First-principles data

formula & symmetry & case & theory & remark & result & experiment \\
\hline
ZnGa$_2$Se$_3$S & Cm & - & hybrid DFT (HSE06) & - & volume 23.5 Å³/atom & - \\
CsKCd$_2$SPo$_2$ & Cm & - & hybrid DFT (HSE06) & - & volume 37.9 Å³/atom & - \\
Mg$_3$HgZn$_4$Se$_8$ & P3m1 & - & hybrid DFT (HSE06) & - & calculated band gap 1.53 eV & - \\
CsRb$_2$KI$_4$ & Cmmm & - & DFT (LDA) & - & bulk modulus 18 GPa & - \\
Ti3AuN (titanium gold nitride) & P6_3/mmc & - & PET-OMat-S (machine-learned potential) & - & bulk modulus 152 GPa & - \\
ScPdAuSn & F$\bar{4}$3m & on the lattice of ScPdCuSn & DFT (r2SCAN) & - & mean distance to the nearest neighbour 2.799 Å; mean distance from the Au site to its 8 nearest neighbours 2.799 Å & - \\
Be$_2$CdSe$_3$ & Cc & - & HISS & - & hole mass (harmonic mean over directions) 0.425 m_e; shear modulus (Hill average) 38.63 GPa; Young's modulus (Hill average) 98.16 GPa; highest zone-centre vibration of the computed cell 524.4 cm⁻¹; Poisson's ratio (Hill average) 0.271; longitudinal speed of sound in a polycrystal 4.939 km/s & - \\
Re$_5$Ga & Cmmm & - & MACE-MPA-0 (machine-learned potential) & - & volume 15.1 Å³/atom & - \\
RbK2TlBr4 & P2/m & - & hybrid DFT (HSE06) & - & electron effective mass 0.59 m_e & - \\
α-quartz SiO$_2$ & P3$_2$21 & - & DFT (LDA) & - & calculated band gap 5.78 eV & band gap = 9.0 eV (quartz, approximate) \\
Nb$_2$S$_5$ & Fdd2 & - & DFT-PBEsol & doubtful & hole mass (harmonic mean over directions) 1.054 m_e & - \\
La$_2$Pt$_2$Hg & Immm & - & SevenNet-0 (machine-learned potential) & doubtful: it relaxed to a cell whose proportions differ from the given one's by over 8% & shear modulus (Hill average) 10.95 GPa; Young's modulus (Hill average) 31.45 GPa; Poisson's ratio (Hill average) 0.436; longitudinal speed of sound in a polycrystal 2.870 km/s; transverse speed of sound in a polycrystal 0.969 km/s; elastic Debye temperature 112.6 K & - \\
FeCo$_2$Pd & P4mm & - & DFT (r2SCAN) & doubtful: it relaxed to a cell whose proportions differ from the given one's by over 8% & volume 12.3 Å³/atom & - \\
Al$_4$BAs$_3$Bi$_2$ & R3m & - & DFT (LDA) & - & density of states within about 0.2 eV of the Fermi level 0.080 states/eV per atom & - \\
La2CCl2 & P-3m1 & - & HSE06+D3(BJ) & - & electron effective mass 0.50 m_e & - \\
Zr$_2$Se & P6$_3$/mmc & +1.5% biaxial strain in the (11-20) plane, other dimensions held & DFT (r2SCAN) & - & density of states within about 0.2 eV of the Fermi level 0.531 states/eV per atom; energy relative to the unstrained cell 8.449 meV/atom; mean in-plane stress, positive in tension 3.915 GPa & - \\